## cubic ZrIrBi (F$\bar{4}$3m)
the RPA on a second structure type (on r2SCAN's orbitals) results
relative energy of the ZrBeSi-type form by the RPA: 415 meV per atom